First-principles data

Sr4Au6GaSi [Fmm2, no. 42] / PET-MAD-S 1.6 (machine-learned potential) (remark: doubtful: the cell and its end members may not have kept one structure) / mixing energy relative to Sr2Au3Ga and Sr2Au3Si in the Pmm2 structure 1.319 meV atom⁻¹